First-principles data

SiF2 on a (2×2)-O overlayer at fcc hollows on Ir(111), θ_O = 1/4 ML, adsorbed without dissociation, 0.98/nm² by vdW-DF2 (remark: a bond of the surface opens) → closest bonding distance of adsorbate Si to surface O 1.65 angstrom